Task: estimate the DFT-r2SCAN result for an O atom (bonded to 2 In and 2 Zn; 3.04 Å from the defect) at an O vacancy (charge 0; the missing O was bonded to 3 In and 1 Zn; nearest metals Zn at 1.5 Å, In at 2.0 Å, In at 2.4 Å, In at 2.7 Å and In at 3.4 Å) in amorphous 3:1:2 indium-gallium-zinc oxide (remark: not checked against measurements; a learned potential made the glass; includes a lasting rearrangement of the glass; with the core hole its sign may differ).
Answer: O 1s binding energy shift in the initial-state approximation, relative to the O mean in the pristine film 0.42 eV and O 1s BE shift (initial state only, same atom, defective minus pristine) 0.32 eV

Q: What does rev-vdW-DF2 give for CH3C(CH)OH(a) → CH3C(C)OH(a) + H(a) on the Ru(0001) facet (remark: this method missed its lab check)?
A: The Ea from the adsorbed reactant is 0.23 eV.